First-principles data

A C atom (in C14H17Ru; bonded to 2 H and 2 C; one of 2 alike) of reacted Ru(EtCp)2 (split into C14H17Ru (on Ta) and H (on Ta)) on clean Ta(110) (θ = 0.81 nm⁻²) was studied in r2SCAN+rVV10 (remark: other products may be lower), where its shortest bond length C-H equals 1.09 Å, its longest bond length C-H equals 1.10 Å, its shortest bond length C-C equals 1.51 Å, its longest bond length C-C equals 1.52 Å and its height above the adsorbate-free surface's top heavy atom equals 4.2 Å.

A C atom (in C4H12NSi; bonded to 3 H and N; one of 2 alike) of reacted SiMe3(NMe2) (split into C4H12NSi (on Al and O) and CH3 (on Al)) on bare amorphous Al2O3 (coverage 0.90 per nm²) was studied in r2SCAN+rVV10 (remark: one small patch, and a learned potential made the glass; other products may be lower), where its shortest bond length C-H equals 1.09 Å, its longest bond length C-H equals 1.10 Å, its bond length C-N equals 1.47 Å and its height above the adsorbate-free surface's top heavy atom equals 1.5 Å.

A C atom (in CH3O; bonded to 3 H and O) of the adsorbed product of the step MeOH → OMe* + H* (MeOH dissociates at a bond to H) on bare GaAs(110) (coverage 0.74 per nm²) was studied in r2SCAN+rVV10 (remark: the product may have lower forms), where its shortest bond length C-H equals 1.09 Å, its longest bond length C-H equals 1.10 Å, its bond length C-O equals 1.41 Å and its height above the adsorbate-free surface's top heavy atom equals 2.4 Å.

A C atom (in C2H6Al; bonded to 3 H and Al, and to Ir of the surface) of the adsorbed product of the step AlHMe2 → AlMe2* + H* on bare Ir(111) (coverage 0.98 per nm²) was studied in r2SCAN+rVV10 (remark: the product may have lower forms), where its shortest bond length C-H equals 1.09 Å, its longest bond length C-H equals 1.10 Å, its bond length C-Al equals 2.32 Å, its bond length C-Ir (to the surface) equals 2.16 Å and its height above the adsorbate-free surface's top heavy atom equals 2.3 Å.

Within r2SCAN+rVV10, a C atom (bonded to 3 H and Pt, and to Rh of the surface) of intact adsorbed Pt(MeCp)Me3 on bare Rh(111) (coverage 1.01 per nm²) (remark: partly dissociated, with a bond stretched by over 18%) is found to have a shortest bond length C-H of 1.09 Å, a longest bond length C-H of 1.18 Å, a bond length C-Pt of 2.14 Å, a bond length C-Rh (to the surface) of 2.29 Å and a height above the adsorbate-free surface's top heavy atom of 2.4 Å.

A C atom (bonded to 2 H, N and C, and to Zr of the surface) of intact adsorbed Zr(NEtMe)4 on bare monoclinic ZrO2(-111) (coverage 0.75 per nm²) was studied in r2SCAN+rVV10, where its shortest bond length C-H equals 1.10 Å, its longest bond length C-H equals 1.12 Å, its bond length C-N equals 1.47 Å, its bond length C-C equals 1.53 Å, its bond length C-Zr (to the surface) equals 2.91 Å and its height above the adsorbate-free surface's top heavy atom equals 1.3 Å.

Within r2SCAN+rVV10, a C atom (in C12H33N4Zr; bonded to 3 H and N; one of 4 alike) of reacted Zr(NEtMe)4 (turned into C12H33N4Zr (with H from the slab, on Ga and O)) on am-InGaZnO<sub>4</sub> with a surface OH concentration of 6.9 per nm² (θ = 0.43 nm⁻²) (remark: one small patch, and a learned potential made the glass; the surface is metastable, as it has a lower form; other products may be lower) is found to have a shortest bond length C-H of 1.09 Å, a longest bond length C-H of 1.10 Å, a bond length C-N of 1.45 Å and a height above the adsorbate-free surface's top heavy atom of 2.6 Å.

Within r2SCAN+rVV10, a C atom (in C4H12NSi; bonded to 3 H and Si) of reacted SiMe2(NMe2)2 (split into C4H12NSi (on Ta) and C2H6N (on Ta)) on bare θ-TaN(0001), ending in Ta (coverage 1.12 per nm²) (remark: the surface is metastable, as it has a lower form; other products may be lower) is found to have a shortest bond length C-H of 1.09 Å, a longest bond length C-H of 1.10 Å, a bond length C-Si of 1.91 Å and a height above the adsorbate-free surface's top heavy atom of 4.0 Å.